Computed values

## In3Ga3Al2As8 (R3m), neutral Al-on-In antisite (site 1 of 3), 64-atom cell, from the pure elements
MACE-MPA-0 (machine-learned potential) results
defect formation energy: -0.58 eV